Calculated properties

A (11$\bar{2}$0)-oriented slab of TaN (~9 Å thick) was studied in HSE06 hybrid DFT, where its theoretical bandgap energy equals 0.0 eV.

Within r2SCAN meta-GGA, CoGa$_2$ [P4/mmm, no. 123] is found to have a theoretical bandgap energy of 0.0 eV.

Within MS2, AlInP$_2$ [P$\bar{4}$m2, no. 115] (remark: doubtful: it includes the strain energy of another functional's geometry) is found to have a mixing enthalpy with respect to F$\bar{4}$3m AlP and F$\bar{4}$3m InP of 14.55 meV/atom.

A (010) film of LiBC5 (about 12 Å thick ({10-10} on the underlying hexagonal axes), with Si for the outermost C) was studied in DFT (PBE), where its theoretical bandgap energy equals 0.0 eV.

Within r²SCAN+D3(BJ), the Cd$_{In}$ defect in a sheet of InGaO$_2$ (x_Cd = 25%) (remark: doubtful) is found to have a vacuum work function of 4.1 eV.

Within SCAN, a free-standing 2D crystal of MoTe$_2$ is found to have an ionization potential of 5.0 eV.

Within r2SCAN meta-GGA, the (11-20) surface of Hf2PtNiSn2 [R3m] (8.7 Å film) (remark: doubtful: it includes the strain energy of another functional's geometry) is found to have a surface formation energy of 2.0 J m-2.

a (110)-oriented GaAs surface (8.0 Å thick layer) was studied in DFT-LDA, where its theoretical bandgap energy equals 1.0 eV. Measurements on bulk GaAs (cubic, F-43m) find a band gap of 1.35 eV.

Within DFT (PBEsol), the S$_{Cl}$ defect in a sheet of YCl (x_S = 25%) is found to have a DOS within ~0.4 eV of E$_F$ of 0.897 states/eV per atom.

MgScB$_4$ [Immm, no. 71] was studied in optB88-vdW, where its mean atomic volume equals 10 A^3/atom.

The C$_{Ge}^{0}$ defect (next to 1 C) in Si$_6$Ge$_3$CSn$_2$ [P1, no. 1] (36-atom cell, chemical potentials of the pure elements) was studied in DFT (PBEsol), where its defect formation enthalpy ΔH$_f$ equals 2.6 eV.

The Cd$_{Li}$ defect in NaLiN$_2$O$_6$ [R$\bar{3}$, no. 148] (1 out of 4) was studied in r2SCAN meta-GGA, where its theoretical max. energy gap near E$_F$ equals 2.955 eV and its theoretical gap between the highest occupied and lowest unoccupied levels equals 0.198 eV.

GeSiO$_4$ [C222$_1$, no. 20] was studied in MACE-MPA-0 (machine-learned potential), where its Hill-averaged shear modulus G$_H$ equals 31.10 GPa and its VRH Young's modulus equals 57.71 GPa.

Within vdW-DF, a (100)-oriented TiTaGe$_2$Si$_2$ surface [C2, no. 5] (8.5 Å thick layer) (remark: doubtful: it includes the strain energy of another functional's geometry) is found to have a surface formation energy of 1.4 J m-2.

Within Tersoff (force field), Si$_7$Ge [P$\bar{4}$3m, no. 215] is found to have a Hill-averaged shear modulus G$_H$ of 53.00 GPa, a VRH Young's modulus of 134.0 GPa, a mixing energy relative to Ge and Si in the Fd$\bar{3}$m structure of 3.062 meV/atom, a polycrystalline Poisson's ratio ν (Hill average) of 0.264, an empirically predicted hardness H$_V$ of 8.002 GPa and a polycrystalline longitudinal sound velocity of 7.760 km/s.

A free-standing 2D crystal of HfTiGe$_2$Te$_8$ [Cm, no. 8] (1L) was studied in HSE06 hybrid DFT, where its theoretical minimum direct band gap equals 1.218 eV.

The C$_{N}$ defect (site 1 of 2) in AsPN$_2$F$_4$ [Cm, no. 8] (1 out of 6) was studied in PBE+D3(BJ), where its lattice parameter a equals 5.456 Å, its unit-cell edge length b equals 8.673 Å, its cell parameter along the c axis equals 5.063 Å, its avg. dopant–NN distance (2 neighbors) equals 1.783 Å and its volume change per atom equals 1.324 %.

Within DFT (PBEsol), the V$_{Ce}^{0}$ defect in CeNi$_2$GaAs [I4mm, no. 107] (25 atoms/cell) (remark: doubtful: the average over energy may be far from the value at the Fermi level itself, and can even change the other way) is found to have a DOS within ~0.4 eV of E$_F$ of 1.660 states/eV per atom.

Within RPBE, a (100)-oriented SnSiO$_4$ surface [P$\bar{4}$2$_1$m, no. 113] (4.5 Å thick layer) is found to have a theoretical bandgap energy of 2.6 eV.

A (001)-oriented surface of lautite (CuAsS) (10.9 Å thick layer) was studied in DFT (PBE), where its surface formation energy equals 0.9 J m-2.

Within HSE06 hybrid DFT, ZnSe is found to have a theoretical bandgap energy of 2.5 eV. When ZnSe (F-43m) is measured, the band gap is 2.7 eV (p-type).

The B$_{C}$ defect in rock-salt VC (1 out of 16) was studied in MACE-MPA-0 (machine-learned potential), where its substitution energy E$_{sub}$ equals -0.4 eV.

A free-standing 2D crystal of Al$_7$GaTe$_2$Se$_2$S$_4$ was studied in DFT (PBEsol) (remark: doubtful: it includes the strain energy of another functional's geometry), where its formation energy equals -0.6 eV/atom.

Hf$_2$CN [P$\bar{3}$m1, no. 164] was studied in DFT (PBEsol), where its lattice parameter a equals 3.169 Å, its cell parameter along the c axis equals 5.459 Å, its crystallographic density D$_x$ equals 13.39 g cm⁻³, its average nearest-neighbor distance equals 2.276 Å and its minimum nearest-neighbour distance equals 2.268 Å.

Within r2SCAN meta-GGA, Ga2GeSiO7 [Cm] is found to have an average distance from Ga to its 6 nearest neighbors of 2.089 Å.

Within PET-OMat-S (machine-learned potential), Rb$_4$MoSe$_4$ [P$\bar{4}$3m, no. 215] is found to have a mean atomic volume of 38 A^3/atom.

CsK$_3$I$_2$Br$_2$ [I4/mmm, no. 139] was studied in DFT (PBE), where its Hill-averaged shear modulus G$_H$ equals 5.49 GPa, its VRH Young's modulus equals 14.06 GPa, its C$_{11}$ equals 23.31 GPa, its C$_{12}$ equals 3.49 GPa, its C$_{13}$ equals 4.01 GPa and its C$_{33}$ equals 27.04 GPa.

a (100)-oriented Ti$_2$GaSeS$_2$ surface [C2, no. 5] (7.1 Å thick layer) was studied in DFT (PBEsol), where its DOS within ~0.2 eV of E$_F$ equals 0.665 states/eV per atom.

InGaNAs [P3m1, no. 156] was studied in r2SCAN meta-GGA, where its DOS within ~0.4 eV of E$_F$ equals 0.077 states/eV per atom.

The (110) surface of WMo [Cmme] (6.4 Å film) was studied in PBE+rVV10L, where its DOS within ~0.2 eV of E$_F$ equals 1.026 states/eV per atom.

Within PBE+D3(BJ), an atomically thin sheet of Zr2HfSnTe8 [P2/m] (1 monolayer) is found to have a formation energy of -0.5 eV/atom.

Within DFT (PBEsol), a neutral In interstitial in InScN2 [P3m1] (under -1% of biaxial strain in the (0001) plane, 36-atom cell) is found to have a maximum displacement of a host atom from its unrelaxed position of 1.080 Å.